DFT-LDA predicts that ordered AlAs$_{0.5}$Sb$_{0.5}$(11-20) surface in P3m1 (6.3 Å film) has a calculated smallest direct gap of 0.718 eV.
DFT (PBEsol) predicts that a substitutional carbon impurity at the oxygen site in nickel(II) orthosilicate spinel (12.5% C) (remark: doubtful: the moment doesn't fit the electron count, so bands are partly filled on this k-mesh) has a calculated energy of the lowest unoccupied state relative to the highest occupied state of 0.000 eV.
r2SCAN meta-GGA predicts that the (10-10) surface of TiCu2 in P63/mmc (12.5 Å film) has an average DOS within approximately ±0.2 eV of the Fermi level of 0.703 states/eV per atom, a spin polarisation in the vicinity of the Fermi level of 4.47 % and a max. atomic spin moment m$_{s}$ of 1.300 μ_B.
HSE06 hybrid DFT predicts that neutral antisite palladium on the tantalum sublattice in TaPd$_{9}$Ga$_{2}$ in P4/mmm (48-atom cell) (remark: doubtful: the cells may differ in a second way, such as a distortion that only some of them made, so their differences needn't come from the stated change) has an average DOS within approximately ±0.4 eV of the Fermi level of 0.366 states/eV per atom.